At the HSE06 level, a neutral Se vacancy (5-fold site) in RbKSe5 (Cm) (28-atom cell, from the pure elements) (remark: doubtful: it includes the strain energy of another functional's geometry) shows an E_f of 0.22 eV.
According to r²SCAN-L, a (110)-oriented surface of In2GaAs3 (C2221) (film 5.7 angstroms in thickness) has an electron affinity of 3.82 eV.
At the HSE06 level, a film, in (110) orientation, of Mg2Sc2MnS6 (approximately 10 Å thick, indexed in the ordered unit cell, with Te on the outermost S sites) shows an IP of 6.04 eV.
At the SevenNet-0 (machine-learned potential) level, SrCo4Ge6 (I-42m) shows a formation energy of -0.34 eV/atom.